Computed values

BAlN2 (P3m1), (11-20)-oriented surface, 4.3 Å film; MS2; computed energy gap 2.2 eV